Relaxed structures from a DFT study of these cases:
- an O vacancy with 2 N in place of 2 O beside it near the interface of amorphous SiO2 on amorphous InGaZnO4
- an O vacancy near the interface of amorphous SiO2 on amorphous InGaZnO4

They can include metastable forms and reference structures, such as a clean host or a free molecule. Learned potentials proposed many of the starting structures, and made any amorphous part.

A periodic cell (Ga20In20N2O147Si35Zn20, charge +6), relaxed in r2SCAN:
244
Lattice="11 0 0 0 11 0 0 0 26.3236" pbc="T T T"
O 6.916 4.524 0.012
Si 9.442 10.104 -0.001
Zn 8.856 2.016 0.229
O 7.78 10.109 0.168
Zn 0.584 5.756 0.278
O 4.617 10.282 0.303
O 10.047 0.553 0.447
O 6.826 1.891 0.574
O 1.998 2.401 0.595
O 1.688 7.397 0.565
Ga 6.28 0.109 0.68
O 1.901 10.295 0.676
O 4.732 3.637 0.752
O 9.706 5.94 0.932
O 10.155 9.027 0.986
O 6.851 7.48 1.092
In 5.628 5.788 1.169
In 0.89 0.912 1.55
Zn 2.915 3.792 1.724
In 8.858 7.58 1.745
O 9.148 3.159 1.769
Ga 0.932 8.748 1.754
O 1.057 4.731 1.984
Zn 4.349 9.685 2.426
O 4.069 5.538 2.534
O 5.979 10.937 2.468
Ga 10.629 3.709 2.627
Zn 7.709 2.541 2.762
O 2.549 8.69 2.812
O 0.45 10.418 3.017
O 10.829 7.617 3.066
O 3.343 0.188 3.297
O 0.537 2.201 3.263
O 6.621 5.559 3.395
O 8.132 8.718 3.357
O 3.445 3.095 3.491
Zn 0.712 5.978 3.466
Zn 3.535 7.146 3.454
O 6.146 2.926 3.677
Ga 5.003 4.409 3.74
Zn 7.443 10.451 3.657
In 4.932 1.288 3.939
O 8.432 1.132 3.962
O 4.986 8.399 4.023
Ga 2.025 10.157 4.001
Zn 6.674 7.477 4.058
O 10.091 4.634 4.203
In 10.444 0.791 4.531
O 2.234 6.225 4.661
Ga 2.312 2.39 4.786
In 9.691 8.271 4.765
In 8.1 5.05 4.858
O 6.226 0.03 5.202
O 1.483 0.792 5.295
O 8.087 7.014 5.421
O 4.687 4.877 5.539
O 1.733 9.208 5.535
O 9.792 10.124 5.643
Zn 5.185 9.399 5.695
O 4.004 2.059 5.79
O 1.555 3.723 5.865
Ga 1.677 7.477 5.93
In 7.671 1.429 6.02
Zn 10.62 3.834 6.003
Ga 2.896 4.993 6.131
O 7.285 3.63 6.18
O 10.9 7.167 6.155
O 9.775 2.037 6.255
Ga 5.357 3.63 6.812
O 3.826 10.259 6.889
In 1.667 10.683 7.068
O 9.399 4.985 7.175
O 2.73 6.58 7.152
O 5.812 8.246 7.189
Ga 4.349 0.98 7.293
O 5.969 1.88 7.424
Ga 9.927 6.718 7.632
Zn 9.633 10.087 7.553
O 3.603 4.091 7.75
O 7.702 10.655 7.824
Zn 5.124 6.549 7.892
Ga 7.944 4.145 8.056
O 9.031 8.25 8.114
Ga 7.256 8.815 8.123
Zn 10.151 1.891 8.232
O 6.136 4.838 8.203
O 0.047 0.161 8.339
O 2.783 1.324 8.367
O 1.813 9.018 8.517
Ga 2.33 3.102 8.631
O 8.288 2.409 8.729
O 0.486 3.32 8.789
In 3.994 9.367 8.877
Ga 6.834 0.956 8.987
O 0.166 6.316 9.046
O 5.095 0.103 9.127
In 2.11 7.01 9.14
N 4.165 7.329 9.458
Ga 10.625 4.655 9.736
O 8.759 4.901 9.767
O 6.896 8.447 9.942
Zn 0.987 10.143 9.892
Zn 5.157 4.294 9.954
O 5.813 2.472 10.101
O 3.172 3.33 10.357
In 3.942 1.282 10.5
O 7.605 0.404 10.632
O 2.837 10.355 10.678
Ga 5.438 7.529 10.818
O 10.384 10.136 10.935
O 6.089 5.799 11.042
In 8.366 9.485 11.019
In 7.652 2.472 11.159
Ga 7.921 5.713 11.243
O 9.678 2.334 11.433
O 0.374 4.762 11.448
O 1.802 7.422 11.477
Ga 10.543 0.787 11.745
Zn 1.854 3.43 11.785
O 8.933 7.178 11.791
O 1.236 1.512 11.926
O 5.012 8.767 12.135
N 2.74 6.797 12.258
O 8.093 4.288 12.438
In 10.954 6.724 12.376
O 3.968 0.905 12.68
O 6.19 2.461 12.741
Zn 10.075 3.766 12.728
In 3.228 9.852 12.678
O 7.811 9.531 13.044
O 2.262 6.286 13.221
O 10.091 0.107 13.492
Si 5.246 1.431 13.548
O 2.582 3.262 13.629
Zn 8.637 7.881 13.744
O 10.595 8.383 13.658
Ga 5.969 9.217 13.68
O 10.217 5.461 13.829
O 1.491 10.323 13.902
O 6.103 0.141 13.973
Zn 8.087 0.245 13.968
In 1.45 1.477 14.02
In 6.987 3.75 14.194
Si 10.928 9.863 14.195
O 10.813 2.731 14.294
O 6.725 7.679 14.416
O 8.229 2.072 14.57
O 4.21 9.338 14.56
O 4.828 2.469 14.783
Si 3.405 3.284 15.02
Si 9.589 2.544 15.341
O 6.384 5.208 15.359
Si 9.853 5.477 15.399
O 3.479 4.765 15.63
Si 7.01 6.646 15.648
O 8.687 6.63 15.555
O 10.45 9.945 15.74
O 9.137 4.052 15.787
O 2.526 2.143 15.921
O 0.184 5.686 16.233
Si 4.176 9.718 16.165
O 10.025 1.46 16.427
O 5.551 10.502 16.471
O 2.885 10.658 16.452
O 8.082 10.737 16.637
Si 9.692 10.904 16.816
O 6.555 7.266 17.039
O 4.176 8.431 17.108
Si 2.692 1.064 17.239
Si 3.64 4.883 17.275
Si 6.689 0.094 17.442
O 4.605 3.611 17.458
O 6.477 1.701 17.59
O 2.122 4.768 17.816
Si 0.651 5.457 17.77
Si 5.205 7.471 17.922
O 1.335 1.162 18.044
O 4.389 6.091 17.992
O 3.955 1.306 18.195
Si 5.178 2.379 18.303
O 10.229 10.627 18.287
O 0.678 6.946 18.374
O 10.575 4.486 18.477
O 6.632 10.457 18.91
Si 0.147 0.73 19.072
O 10.18 1.989 19.335
O 5.742 8.036 19.335
O 2.69 8.093 19.682
O 5.515 2.885 19.782
Si 10.371 3.53 19.775
Si 1.234 7.391 19.816
Si 5.916 9.519 20.019
O 0.776 0.079 20.38
O 3.219 4.046 20.439
O 4.396 9.935 20.402
O 0.247 8.463 20.509
O 9.062 4.025 20.597
O 0.72 3.551 20.653
O 1.405 6.057 20.701
Si 4.755 3.814 20.87
O 5.405 5.297 21.001
Si 3.408 8.784 20.973
Si 1.851 4.574 21.127
Si 0.76 9.773 21.331
O 6.722 9.604 21.401
O 4.152 7.611 21.812
O 2.261 9.48 21.872
Si 8.783 3.933 22.186
Si 5.124 6.38 22.177
O 4.835 3.043 22.284
O 7.46 3.083 22.542
O 6.55 7.006 22.567
O 10.791 10.052 22.563
O 2.037 4.618 22.73
O 6.039 0.817 22.796
O 10.155 3.339 22.811
O 9.002 8.089 22.797
O 8.638 5.409 22.893
Si 6.722 10.356 22.854
Si 6.087 2.394 23.07
O 8.293 10.638 23.147
Si 8.018 6.879 23.185
Si 9.476 9.564 23.307
O 4.472 5.553 23.441
Si 3.038 4.958 23.937
O 6.034 9.504 24.038
Si 10.605 3.373 24.355
O 0.773 2.28 24.612
O 5.855 2.697 24.656
O 3.087 3.574 24.813
O 7.823 6.9 24.818
O 2.444 6.173 24.862
O 9.835 9.55 24.882
O 10.916 4.846 24.998
O 2.968 0.794 25.084
O 9.144 3.099 25.083
O 2.954 8.946 25.086
Si 2.249 2.264 25.297
In 8.773 5.162 25.608
In 6.293 8.257 25.567
Si 2.907 7.451 25.76
Si 3.103 10.369 25.878
Si 5.987 3.178 26.178
O 4.462 7.184 26.245

A periodic cell (Ga20In20N2O147Si35Zn20, charge +6), relaxed in r2SCAN:
244
Lattice="11 0 0 0 11 0 0 0 26.3236" pbc="T T T"
O 6.91 4.524 0.015
Si 9.432 10.104 0.001
Zn 8.846 2.019 0.229
O 7.771 10.109 0.173
Zn 0.576 5.757 0.279
O 4.609 10.286 0.307
O 10.036 0.554 0.448
O 6.817 1.891 0.575
O 1.99 2.404 0.596
O 1.681 7.399 0.565
Ga 6.273 0.11 0.688
O 1.893 10.298 0.678
O 4.724 3.64 0.751
O 9.697 5.94 0.935
O 10.147 9.027 0.987
O 6.844 7.48 1.088
In 5.619 5.79 1.166
In 0.878 0.914 1.548
Zn 2.91 3.788 1.727
In 8.848 7.581 1.747
O 9.14 3.152 1.776
Ga 0.926 8.751 1.754
O 1.049 4.729 1.986
Zn 4.345 9.689 2.431
O 4.065 5.538 2.536
O 5.976 10.935 2.477
Ga 10.621 3.708 2.63
Zn 7.705 2.529 2.773
O 2.547 8.692 2.81
O 0.445 10.416 3.017
O 10.826 7.617 3.068
O 3.341 0.191 3.303
O 0.529 2.199 3.263
O 6.613 5.562 3.401
O 8.124 8.711 3.367
O 3.442 3.093 3.495
Zn 0.709 5.977 3.465
Zn 3.534 7.148 3.454
O 6.141 2.924 3.683
Ga 4.998 4.406 3.74
Zn 7.434 10.444 3.674
O 8.42 1.126 3.98
In 4.931 1.284 3.957
O 4.979 8.398 4.04
Ga 2.02 10.16 3.999
Zn 6.668 7.476 4.074
O 10.081 4.634 4.205
In 10.435 0.79 4.534
O 2.232 6.221 4.659
Ga 2.306 2.381 4.784
In 9.69 8.265 4.768
In 8.088 5.043 4.856
O 6.22 0.022 5.219
O 1.475 0.784 5.293
O 8.089 7.005 5.434
O 4.683 4.869 5.541
O 1.751 9.206 5.535
O 9.794 10.117 5.647
Zn 5.163 9.397 5.715
O 3.989 2.047 5.802
O 1.544 3.723 5.848
Ga 1.685 7.476 5.926
Zn 10.612 3.833 6.003
In 7.667 1.421 6.05
Ga 2.889 4.979 6.122
O 7.28 3.63 6.191
O 10.909 7.166 6.161
O 9.776 2.035 6.255
Ga 5.35 3.627 6.821
O 3.821 10.255 6.925
O 2.753 6.577 7.144
In 1.663 10.678 7.067
O 9.407 4.985 7.197
O 5.786 8.234 7.213
Ga 4.332 0.983 7.324
O 5.95 1.88 7.441
Ga 9.916 6.727 7.627
Zn 9.621 10.098 7.557
O 3.587 4.086 7.747
O 7.684 10.662 7.834
Zn 5.083 6.537 7.894
Ga 7.939 4.143 8.063
O 9.022 8.257 8.107
Ga 7.245 8.819 8.114
Zn 10.154 1.898 8.236
O 6.122 4.834 8.214
O 0.045 0.161 8.332
O 2.764 1.312 8.389
O 1.8 8.994 8.518
O 8.286 2.401 8.704
Ga 2.338 3.092 8.656
O 0.495 3.332 8.788
In 3.97 9.373 8.922
Ga 6.816 0.971 9.018
O 0.159 6.344 9.066
In 2.111 6.981 9.115
O 5.076 0.108 9.175
N 4.138 7.316 9.499
Ga 10.621 4.659 9.729
O 8.76 4.893 9.773
O 6.905 8.454 9.933
Zn 0.983 10.144 9.882
Zn 5.168 4.263 9.966
O 5.833 2.452 10.126
O 3.209 3.325 10.366
O 7.628 0.411 10.642
In 3.897 1.24 10.579
O 2.816 10.307 10.698
Ga 5.483 7.522 10.802
O 10.389 10.161 10.925
O 6.111 5.789 11.04
In 8.38 9.493 11.016
In 7.655 2.465 11.204
Ga 7.942 5.699 11.259
O 9.699 2.384 11.39
O 0.411 4.835 11.418
Ga 10.559 0.83 11.72
O 1.26 1.569 11.842
Zn 1.894 3.527 11.791
O 8.96 7.178 11.766
O 5.019 8.737 12.114
O 2.023 7.55 12.171
In 0.012 6.803 12.32
O 8.112 4.291 12.474
N 2.797 6.287 12.605
Zn 10.121 3.797 12.71
In 3.11 9.569 12.671
O 3.904 0.85 12.75
O 6.159 2.441 12.755
O 7.791 9.515 13.026
O 3.697 6.519 13.269
O 10.065 0.119 13.441
Si 5.211 1.401 13.564
O 2.636 3.296 13.619
O 10.561 8.407 13.632
Zn 8.627 7.872 13.717
Ga 5.948 9.211 13.665
O 10.351 5.495 13.79
Zn 8.074 0.228 13.949
In 1.579 1.451 13.917
O 1.463 10.324 13.877
O 6.099 0.126 13.973
O 10.882 2.686 14.225
In 6.991 3.711 14.219
Si 10.897 9.889 14.164
O 6.707 7.658 14.389
O 8.272 2.059 14.513
O 4.204 9.306 14.558
O 4.836 2.456 14.809
Si 3.42 3.287 15.037
Si 9.65 2.525 15.265
Si 9.898 5.485 15.34
O 6.382 5.187 15.36
O 8.693 6.602 15.475
O 3.467 4.778 15.636
Si 7.013 6.628 15.617
O 9.194 4.045 15.683
O 10.412 9.958 15.706
O 2.528 2.136 15.904
O 0.187 5.71 16.232
Si 4.175 9.705 16.155
O 10.039 1.474 16.399
O 2.88 10.643 16.438
O 5.543 10.501 16.464
O 8.071 10.767 16.62
Si 9.683 10.925 16.791
O 6.581 7.257 17.015
O 4.192 8.42 17.105
Si 2.685 1.053 17.22
Si 3.633 4.896 17.284
Si 6.68 0.105 17.429
O 4.568 3.6 17.454
O 6.459 1.711 17.579
O 2.115 4.806 17.828
Si 0.634 5.473 17.772
Si 5.235 7.466 17.908
O 1.331 1.157 18.032
O 4.42 6.085 17.991
O 3.945 1.29 18.184
Si 5.156 2.373 18.298
O 10.22 10.634 18.26
O 0.64 6.958 18.386
O 10.565 4.487 18.465
O 6.634 10.467 18.899
Si 0.139 0.729 19.055
O 10.175 1.99 19.319
O 5.771 8.035 19.32
O 2.671 8.091 19.674
O 5.495 2.884 19.775
Si 10.364 3.529 19.764
Si 1.214 7.395 19.823
Si 5.921 9.521 20.004
O 0.756 0.08 20.37
O 3.21 4.057 20.442
O 4.394 9.926 20.372
O 0.234 8.468 20.524
O 0.711 3.553 20.643
O 9.056 4.022 20.591
O 1.388 6.06 20.706
Si 4.746 3.817 20.867
O 5.404 5.297 20.997
Si 3.402 8.786 20.954
Si 1.838 4.577 21.127
Si 0.756 9.782 21.332
O 6.715 9.613 21.393
O 4.148 7.614 21.795
O 2.264 9.495 21.857
Si 8.778 3.937 22.179
Si 5.117 6.383 22.168
O 4.829 3.046 22.281
O 7.455 3.089 22.54
O 6.541 7.01 22.564
O 10.797 10.057 22.574
O 2.022 4.617 22.731
O 6.035 0.822 22.796
O 10.149 3.345 22.809
O 8.995 8.095 22.793
Si 6.721 10.361 22.847
O 8.634 5.416 22.88
Si 6.082 2.399 23.068
O 8.293 10.645 23.135
Si 8.012 6.883 23.178
Si 9.473 9.569 23.305
O 4.458 5.559 23.43
Si 3.027 4.961 23.933
O 6.037 9.507 24.033
Si 10.598 3.378 24.354
O 0.766 2.285 24.612
O 5.85 2.703 24.654
O 3.079 3.578 24.813
O 7.817 6.9 24.812
O 2.436 6.177 24.86
O 9.821 9.551 24.882
O 10.907 4.851 24.998
O 2.961 0.797 25.086
O 9.138 3.103 25.084
O 2.948 8.95 25.088
Si 2.242 2.268 25.297
In 8.765 5.166 25.607
In 6.289 8.259 25.562
Si 2.9 7.454 25.759
Si 3.097 10.373 25.88
Si 5.98 3.179 26.178
O 4.455 7.185 26.242

A periodic cell (Ga20In20N2O147Si35Zn20, charge +5, net moment 1 μB), relaxed in r2SCAN:
244
Lattice="11 0 0 0 11 0 0 0 26.3236" pbc="T T T"
O 6.902 4.548 0.034
Si 9.44 10.131 0.006
O 7.777 10.131 0.167
Zn 8.845 2.055 0.287
Zn 0.58 5.786 0.319
O 4.638 10.303 0.303
O 10.035 0.583 0.458
O 6.817 1.917 0.597
O 2.001 2.436 0.621
O 1.687 7.427 0.569
Ga 6.289 0.135 0.712
O 1.914 10.328 0.696
O 4.717 3.668 0.776
O 9.701 5.985 0.931
O 10.163 9.057 0.989
O 6.859 7.5 1.108
In 5.627 5.814 1.212
In 0.884 0.934 1.564
O 9.123 3.249 1.787
Zn 2.903 3.822 1.773
In 8.869 7.614 1.773
Ga 0.939 8.768 1.786
O 1.06 4.786 2.035
Zn 4.375 9.688 2.467
O 5.998 10.938 2.493
O 4.068 5.572 2.577
Ga 10.624 3.757 2.65
Zn 7.73 2.607 2.827
O 2.563 8.707 2.829
O 0.468 10.43 3.034
O 10.836 7.633 3.075
O 0.484 2.215 3.232
O 3.377 0.19 3.33
O 6.634 5.585 3.431
O 8.153 8.754 3.373
O 3.441 3.12 3.527
Zn 3.528 7.17 3.529
Zn 0.732 6.01 3.571
O 6.124 2.955 3.664
Zn 7.478 10.49 3.691
Ga 5.003 4.442 3.78
O 8.44 1.181 3.99
In 4.959 1.298 3.97
O 5.001 8.417 4.046
Ga 2.042 10.176 4.027
Zn 6.694 7.509 4.077
O 10.11 4.678 4.234
In 10.459 0.829 4.55
O 2.243 6.303 4.767
In 9.723 8.309 4.787
Ga 2.373 2.423 4.868
In 8.121 5.097 4.92
O 6.258 0.048 5.226
O 1.504 0.832 5.298
O 8.101 7.07 5.436
O 4.686 4.914 5.574
O 1.714 9.242 5.561
O 9.759 10.17 5.649
Zn 5.21 9.422 5.716
O 4.046 2.076 5.822
O 1.571 3.764 5.887
Zn 10.639 3.86 6.037
In 7.707 1.436 6.086
Ga 1.703 7.54 6.102
O 7.287 3.639 6.176
Ga 2.895 5.045 6.202
O 10.911 7.202 6.184
O 9.813 2.066 6.263
Ga 5.369 3.64 6.826
O 3.848 10.283 6.889
In 1.69 10.732 7.094
O 9.379 5.022 7.161
O 5.789 8.244 7.212
Ga 4.381 0.99 7.346
O 2.719 6.578 7.295
O 5.99 1.898 7.449
Zn 9.639 10.104 7.574
Ga 9.944 6.739 7.663
O 3.632 4.085 7.766
O 7.7 10.662 7.846
Zn 5.031 6.534 7.898
Ga 7.955 4.15 8.075
O 9.031 8.269 8.125
Ga 7.251 8.816 8.119
O 6.149 4.844 8.212
O 0.056 0.168 8.337
Zn 10.186 1.901 8.254
O 2.786 1.335 8.356
O 1.828 9.008 8.46
O 8.311 2.395 8.672
Ga 2.361 3.108 8.661
O 0.517 3.343 8.78
In 4.016 9.359 8.867
Ga 6.847 0.977 9.03
O 5.105 0.118 9.14
O 0.166 6.329 9.059
In 2.079 7.098 9.412
N 4.176 7.329 9.497
Ga 10.66 4.665 9.748
O 8.789 4.868 9.776
O 6.905 8.465 9.939
Zn 1.007 10.047 9.909
Zn 5.192 4.266 9.96
O 5.863 2.453 10.129
O 3.24 3.32 10.364
In 3.923 1.239 10.575
O 2.876 10.354 10.622
O 7.647 0.418 10.663
Ga 5.498 7.486 10.794
O 10.377 10.185 10.872
O 6.151 5.765 11.037
In 8.405 9.473 10.994
In 7.669 2.475 11.225
Ga 7.983 5.694 11.262
O 9.717 2.404 11.368
O 0.472 4.823 11.425
O 1.692 7.88 11.443
Ga 10.557 0.836 11.682
O 1.266 1.557 11.787
Zn 1.913 3.504 11.775
O 8.991 7.169 11.758
O 4.942 8.617 12.142
In 0.12 6.856 12.309
O 8.141 4.284 12.482
In 2.969 9.346 12.485
Zn 10.172 3.804 12.702
O 3.863 0.92 12.751
O 6.157 2.452 12.764
O 7.729 9.479 12.976
O 10.038 0.089 13.386
Si 5.191 1.413 13.553
O 2.629 3.308 13.617
Ga 5.881 9.194 13.645
Zn 8.602 7.848 13.671
O 10.519 8.388 13.678
Zn 8.04 0.202 13.842
In 1.679 1.384 13.827
O 10.359 5.507 13.767
O 1.451 10.264 13.793
O 6.063 0.113 13.923
N 2.054 6.476 13.971
Si 10.878 9.883 14.134
O 10.921 2.615 14.195
In 7.027 3.698 14.222
O 6.699 7.677 14.416
O 8.286 2.008 14.456
O 4.146 9.287 14.519
O 4.832 2.447 14.821
O 2.214 7.148 14.879
Si 3.411 3.27 15.03
Si 9.666 2.478 15.205
O 6.364 5.178 15.332
Si 9.878 5.459 15.303
O 8.677 6.568 15.478
O 9.175 4.004 15.595
Si 7.001 6.614 15.612
O 3.478 4.737 15.674
O 10.44 10.011 15.688
O 2.525 2.115 15.89
Si 4.153 9.693 16.108
O 0.152 5.631 16.238
O 9.995 1.496 16.417
O 5.519 10.505 16.415
O 2.855 10.622 16.421
O 8.059 10.741 16.617
Si 9.668 10.935 16.775
O 6.565 7.206 17.029
O 4.198 8.425 17.084
Si 2.669 1.035 17.196
Si 3.619 4.868 17.315
Si 6.657 0.085 17.395
O 4.587 3.611 17.534
O 6.446 1.691 17.576
O 2.093 4.757 17.839
Si 0.609 5.42 17.776
Si 5.213 7.455 17.898
O 1.32 1.147 18.021
O 4.358 6.098 18
O 3.928 1.269 18.165
O 10.204 10.626 18.245
Si 5.148 2.337 18.316
O 0.624 6.916 18.367
O 10.545 4.45 18.497
O 6.59 10.444 18.866
Si 0.136 0.701 19.044
O 5.746 8.02 19.316
O 10.178 1.955 19.357
O 2.651 8.076 19.649
O 5.48 2.794 19.816
Si 10.356 3.494 19.797
Si 1.202 7.363 19.8
Si 5.895 9.511 19.988
O 0.767 0.027 20.342
O 4.369 9.907 20.37
O 3.203 4.005 20.458
O 0.216 8.424 20.512
O 9.048 3.985 20.625
O 0.702 3.532 20.681
O 1.399 6.031 20.681
Si 4.739 3.764 20.883
Si 3.387 8.752 20.937
O 5.397 5.248 20.987
Si 1.839 4.556 21.137
Si 0.745 9.739 21.315
O 6.699 9.63 21.371
O 4.142 7.574 21.76
O 2.246 9.439 21.852
Si 5.124 6.355 22.143
Si 8.776 3.922 22.216
O 4.823 3.027 22.313
O 6.554 6.988 22.504
O 7.452 3.076 22.581
O 10.787 10.036 22.553
O 2.031 4.637 22.738
O 6.029 0.811 22.842
O 10.151 3.344 22.849
O 8.992 8.085 22.815
Si 6.716 10.349 22.84
O 8.634 5.409 22.901
Si 6.076 2.39 23.108
O 8.289 10.636 23.116
Si 7.997 6.875 23.182
Si 9.469 9.565 23.307
O 4.476 5.557 23.427
Si 3.037 4.985 23.941
O 6.049 9.454 24.002
Si 10.604 3.393 24.394
O 0.776 2.301 24.643
O 5.838 2.712 24.687
O 3.082 3.608 24.828
O 7.775 6.893 24.809
O 2.457 6.215 24.85
O 9.827 9.584 24.882
O 10.92 4.867 25.03
O 2.979 0.829 25.11
O 9.144 3.121 25.123
O 2.964 8.979 25.103
Si 2.254 2.297 25.326
In 8.759 5.184 25.631
In 6.286 8.281 25.592
Si 2.91 7.481 25.772
Si 3.116 10.4 25.9
Si 5.973 3.202 26.209
O 4.46 7.206 26.267

A periodic cell (Ga20In20N2O147Si35Zn20, charge +5, net moment 1 μB), relaxed in r2SCAN:
244
Lattice="11 0 0 0 11 0 0 0 26.3236" pbc="T T T"
O 6.898 4.551 0.032
Si 9.428 10.13 0.014
O 7.766 10.132 0.177
Zn 8.839 2.057 0.281
Zn 0.572 5.785 0.321
O 4.629 10.304 0.301
O 10.027 0.582 0.461
O 6.81 1.919 0.589
O 1.993 2.437 0.618
O 1.68 7.427 0.567
Ga 6.278 0.139 0.711
O 1.906 10.327 0.694
O 4.711 3.671 0.768
O 9.693 5.981 0.932
O 10.153 9.056 0.995
O 6.853 7.498 1.106
In 5.619 5.814 1.209
In 0.879 0.934 1.563
O 9.12 3.238 1.79
Zn 2.899 3.823 1.769
In 8.86 7.61 1.776
Ga 0.931 8.767 1.786
O 1.053 4.784 2.037
Zn 4.364 9.688 2.466
O 5.987 10.942 2.493
O 4.06 5.57 2.575
Ga 10.618 3.754 2.652
Zn 7.722 2.602 2.827
O 2.554 8.705 2.829
O 0.46 10.428 3.033
O 10.83 7.629 3.077
O 0.485 2.215 3.237
O 3.364 0.19 3.328
O 6.623 5.584 3.432
O 8.144 8.752 3.376
O 3.434 3.118 3.524
Zn 3.521 7.168 3.529
Zn 0.725 6.007 3.573
O 6.118 2.953 3.667
Zn 7.464 10.486 3.691
Ga 4.994 4.439 3.781
O 8.429 1.175 3.993
In 4.947 1.298 3.972
O 4.992 8.416 4.045
Ga 2.032 10.173 4.027
Zn 6.685 7.507 4.083
O 10.1 4.674 4.235
In 10.447 0.826 4.548
O 2.24 6.297 4.768
In 9.716 8.304 4.788
Ga 2.354 2.417 4.856
In 8.11 5.09 4.917
O 6.246 0.046 5.227
O 1.492 0.822 5.296
O 8.096 7.063 5.434
O 4.675 4.908 5.576
O 1.718 9.233 5.563
Zn 5.198 9.421 5.718
O 9.763 10.164 5.651
O 4.024 2.066 5.818
O 1.559 3.76 5.878
Zn 10.628 3.858 6.04
In 7.694 1.434 6.091
Ga 1.699 7.531 6.103
O 7.277 3.64 6.182
Ga 2.884 5.035 6.205
O 10.907 7.194 6.183
O 9.801 2.063 6.261
Ga 5.359 3.643 6.835
O 3.841 10.275 6.9
In 1.676 10.723 7.09
O 9.374 5.022 7.169
O 5.795 8.236 7.199
Ga 4.36 0.99 7.345
O 2.708 6.569 7.302
O 5.969 1.898 7.451
Zn 9.631 10.109 7.573
Ga 9.939 6.74 7.664
O 3.617 4.071 7.765
O 7.689 10.675 7.841
Zn 5.027 6.542 7.897
Ga 7.943 4.154 8.077
O 9.027 8.273 8.113
Ga 7.249 8.825 8.106
O 6.134 4.846 8.22
O 0.047 0.171 8.34
Zn 10.171 1.902 8.251
O 2.761 1.316 8.355
O 1.813 9.008 8.479
O 8.299 2.397 8.667
Ga 2.349 3.091 8.662
O 0.506 3.342 8.767
In 3.993 9.371 8.884
Ga 6.829 0.989 9.035
O 0.155 6.338 9.072
O 5.085 0.128 9.157
In 2.077 7.092 9.421
N 4.173 7.341 9.496
Ga 10.654 4.66 9.74
O 8.784 4.867 9.778
O 6.916 8.483 9.927
Zn 1.002 10.087 9.907
Zn 5.171 4.266 9.973
O 5.862 2.462 10.138
O 3.231 3.297 10.358
In 3.9 1.222 10.6
O 7.638 0.426 10.659
O 2.858 10.325 10.663
Ga 5.512 7.516 10.774
O 10.377 10.185 10.885
O 6.154 5.79 11.024
In 8.396 9.496 11.004
In 7.665 2.478 11.233
Ga 7.979 5.696 11.261
O 9.711 2.403 11.371
O 0.468 4.815 11.414
O 1.722 7.783 11.503
Ga 10.555 0.839 11.698
O 1.266 1.56 11.778
Zn 1.927 3.517 11.782
O 8.973 7.181 11.756
O 4.97 8.662 12.117
In 0.073 6.853 12.275
O 8.145 4.298 12.49
In 2.96 9.265 12.518
Zn 10.181 3.802 12.702
O 3.855 0.946 12.769
O 6.162 2.452 12.774
N 4.164 5.34 12.819
O 7.735 9.499 12.993
O 10.036 0.085 13.397
O 3.888 6.304 13.372
Si 5.187 1.427 13.568
O 2.602 3.311 13.64
Ga 5.884 9.207 13.645
Zn 8.603 7.865 13.677
O 10.532 8.381 13.673
In 1.694 1.369 13.816
O 10.416 5.514 13.756
O 1.452 10.253 13.795
O 6.053 0.123 13.942
Zn 8.035 0.215 13.884
Si 10.879 9.878 14.138
O 10.925 2.603 14.18
In 7.014 3.716 14.221
O 6.69 7.669 14.399
O 8.285 2.032 14.464
O 4.14 9.266 14.514
O 4.823 2.466 14.829
Si 3.393 3.271 15.053
Si 9.676 2.492 15.201
Si 9.914 5.481 15.287
O 6.378 5.181 15.365
O 8.691 6.578 15.439
O 9.216 4.026 15.585
Si 7.014 6.624 15.606
O 3.434 4.75 15.678
O 10.434 10.003 15.692
O 2.519 2.098 15.897
Si 4.143 9.666 16.106
O 0.169 5.684 16.237
O 10 1.498 16.407
O 5.512 10.475 16.419
O 2.85 10.601 16.423
O 8.051 10.755 16.591
Si 9.662 10.941 16.768
O 6.591 7.235 17.019
O 4.191 8.392 17.075
Si 2.663 1.013 17.2
Si 3.607 4.88 17.316
Si 6.649 0.082 17.384
O 4.533 3.583 17.51
O 6.422 1.686 17.557
Si 0.602 5.457 17.777
O 2.09 4.81 17.868
Si 5.232 7.449 17.89
O 1.312 1.124 18.023
O 4.41 6.073 17.998
O 3.92 1.245 18.173
O 10.178 10.635 18.246
Si 5.126 2.33 18.304
O 0.589 6.944 18.392
O 10.539 4.469 18.479
O 6.605 10.447 18.858
Si 0.117 0.706 19.044
O 10.171 1.974 19.338
O 5.755 8.023 19.308
O 2.64 8.089 19.648
O 5.471 2.813 19.793
Si 10.352 3.513 19.78
Si 1.19 7.379 19.816
Si 5.903 9.515 19.979
O 4.375 9.914 20.35
O 0.732 0.045 20.357
O 3.199 4.018 20.457
O 0.213 8.439 20.54
O 9.047 4.001 20.616
O 0.697 3.548 20.664
O 1.398 6.048 20.696
Si 4.738 3.777 20.872
Si 3.388 8.768 20.927
O 5.396 5.259 20.98
Si 1.833 4.566 21.134
Si 0.745 9.758 21.331
O 6.698 9.635 21.367
O 4.141 7.588 21.751
O 2.257 9.472 21.844
Si 5.117 6.366 22.136
Si 8.777 3.933 22.206
O 4.827 3.032 22.298
O 6.547 6.996 22.507
O 7.454 3.084 22.572
O 10.804 10.039 22.586
O 2.02 4.631 22.737
O 6.033 0.818 22.836
O 10.15 3.354 22.842
O 8.988 8.093 22.811
Si 6.721 10.356 22.835
O 8.632 5.418 22.894
Si 6.078 2.397 23.098
O 8.296 10.646 23.104
Si 7.993 6.883 23.178
Si 9.468 9.57 23.311
O 4.463 5.562 23.415
Si 3.029 4.986 23.936
O 6.059 9.464 24.002
Si 10.599 3.399 24.388
O 0.77 2.305 24.639
O 5.837 2.723 24.677
O 3.078 3.609 24.824
O 2.451 6.215 24.848
O 7.773 6.898 24.806
O 9.805 9.578 24.89
O 10.914 4.871 25.028
O 2.971 0.83 25.108
O 9.139 3.123 25.117
O 2.956 8.98 25.101
Si 2.247 2.299 25.323
In 8.754 5.189 25.626
In 6.283 8.284 25.59
Si 2.903 7.481 25.769
Si 3.108 10.401 25.898
Si 5.969 3.205 26.201
O 4.454 7.207 26.264
